At the hybrid DFT (HSE06) level, an O vacancy with added S near the interface of orthorhombic Hf0.5Zr0.5O2(100) on amorphous SiO2 (0.3 Å into the orthorhombic Hf0.5Zr0.5O2 from interface 1) (remark: one site in one model; this method missed its lab check) shows a Fermi energy, from the orthorhombic Hf₀.₅Zr₀.₅O₂ VBM, at which charge states +2 and 0 are equally stable of 2.57 eV and a Fermi energy, from the orthorhombic Hf₀.₅Zr₀.₅O₂ VBM, at which charge states 0 and -1 are equally stable of 5.36 eV. At the DFT (r2SCAN) level, an O vacancy near the interface of orthorhombic Hf0.5Zr0.5O2(100) on amorphous Al2O3 (0.7 Å into the amorphous Al2O3 from interface 1) (remark: one site in one model; the glass itself may hold the carrier; the same calculation in HSE06 missed its lab check) shows a Fermi energy, from the orthorhombic Hf₀.₅Zr₀.₅O₂ VBM, at which charge states +1 and 0 are equally stable of 4.04 eV.